Simulation summary

[PBEsol] Ag2ZnSiO4 [I-42m] (remark: doubtful): hole mass (harmonic mean over directions) = 2.241 m_e
[r2SCAN] MgAs2O6 [C2/m]: hole mass (harmonic mean over directions) = 2.853 m_e
[WC] MgZnGeO4 [Imma] (remark: doubtful): hole mass (harmonic mean over directions) = 1.686 m_e
[PBEsol] LiZrIrPb [F-43m]: hole mass (harmonic mean over directions) = 0.626 m_e, shear modulus (Hill average) = 62.65 GPa, Young's modulus (Hill average) = 163.5 GPa, elastic constant C11 = 192.8 GPa, elastic constant C12 = 113.5 GPa
[rVV10] SiGe3S6Se2 [P1] (remark: doubtful: it relaxed to a cell whose proportions differ from the given one's by over 8%): hole mass (harmonic mean over directions) = 1.460 m_e, shear modulus (Hill average) = 7.52 GPa, Young's modulus (Hill average) = 19.83 GPa, highest zone-centre vibration of the computed cell = 512.3 cm⁻¹, energy of mixing from Si2S3Se and Ge2S3Se in the Cm structure = 2.185 meV/atom, Poisson's ratio (Hill average) = 0.318
[PBEsol] Ba2In2O5 (barium indate) [P4/mmm] (remark: doubtful: the gap is so narrow that the bands may be inverted): hole mass (harmonic mean over directions) = 0.748 m_e
[PBEsol] GaBNP [P3m1]: hole mass (harmonic mean over directions) = 0.392 m_e
[EV93] GeGaSbSe [P3m1]: hole mass (harmonic mean over directions) = 0.288 m_e
[vdW-DF-cx] As2S2Se [R-3m]: hole mass (harmonic mean over directions) = 0.236 m_e
[optB86b-vdW] Cd6S2Te3Se [P1]: hole mass (harmonic mean over directions) = 0.157 m_e
[r²SCAN+rVV10] Cs2Hg3Zr2S8 [P-1] (remark: doubtful): hole mass (harmonic mean over directions) = 2.829 m_e
[mTASK] SrV2O6 (strontium metavanadate) [C2/m]: hole mass (harmonic mean over directions) = 1.689 m_e
[r2SCAN] MgBeGe2P4 [I-4]: hole mass (harmonic mean over directions) = 0.319 m_e
[mBEEF] KLi2SbSe2S2 [Fmm2]: hole mass (harmonic mean over directions) = 2.070 m_e, energy of mixing from KLi2SbSe4 and KLi2SbS4 in the I-42m structure = 4.902 meV/atom
[r²SCAN+D3(BJ)] Hf3S5Se [Cm]: hole mass (harmonic mean over directions) = 0.474 m_e
[PBEsol] Mg2Sb2Se3SI2 [Cm] (remark: doubtful): hole mass (harmonic mean over directions) = 0.693 m_e
[SG4] Y3Sc2GaN6 [Cmmm] (remark: doubtful: the gap is so narrow that the bands may be inverted): hole mass (harmonic mean over directions) = 0.266 m_e
[PBEsol] ScBiS3 [R3c]: hole mass (harmonic mean over directions) = 0.932 m_e, shear modulus (Hill average) = 25.01 GPa, Young's modulus (Hill average) = 66.72 GPa, elastic constant C11 = 104.4 GPa, elastic constant C12 = 60.19 GPa
[r²SCAN+D3(BJ)] MgSc2SiO6 [R-3] (remark: doubtful): hole mass (harmonic mean over directions) = 1.112 m_e
[r2SCAN] BaAl2ZrO6 [P-3m1]: hole mass (harmonic mean over directions) = 1.405 m_e
[vdW-DF] Hf2SnGeO8 [C222] (remark: doubtful): hole mass (harmonic mean over directions) = 3.028 m_e
[r²SCAN+D4] MgK2ZnH4F2 [I4/mmm]: hole mass (harmonic mean over directions) = 0.550 m_e, highest zone-centre vibration of the computed cell = 1510 cm⁻¹
[r2SCAN] Hg2SiTe4 [I-42m] (remark: doubtful): hole mass (harmonic mean over directions) = 0.214 m_e
[r²SCAN+rVV10] Ba3RaPd2O6 [C2] (remark: doubtful: the gap is so narrow that the bands may be inverted): hole mass (harmonic mean over directions) = 1.774 m_e
[PBEsol] Ca2SnS3 [Immm]: hole mass (harmonic mean over directions) = 0.276 m_e, shear modulus (Hill average) = 35.12 GPa, Young's modulus (Hill average) = 88.50 GPa, highest zone-centre vibration of the computed cell = 245.8 cm⁻¹, Poisson's ratio (Hill average) = 0.260, longitudinal speed of sound in a polycrystal = 5.526 km/s
[r²SCAN+SOC] NbIrPb [F-43m]: hole mass (harmonic mean over directions) = 0.351 m_e
[PBEsol+U] SnHgTeSe [Cm] (remark: doubtful: the gap is so narrow that the bands may be inverted): hole mass (harmonic mean over directions) = 0.603 m_e
[r2SCAN] MgZnGeSe4 [I-4]: hole mass (harmonic mean over directions) = 0.625 m_e
[PBEsol] MgZn2Se3 [Imm2]: hole mass (harmonic mean over directions) = 0.301 m_e, shear modulus (Hill average) = 22.42 GPa, Young's modulus (Hill average) = 59.64 GPa, Poisson's ratio (Hill average) = 0.330, longitudinal speed of sound in a polycrystal = 4.380 km/s
[TASK] HgBiOTe [C2]: hole mass (harmonic mean over directions) = 0.555 m_e
[HLE16] FrLuSe2 [P63/mmc]: hole mass (harmonic mean over directions) = 0.776 m_e
[HISS+SOC] K2Ca2SbBi [P4mm] (remark: doubtful): hole mass (harmonic mean over directions) = 0.624 m_e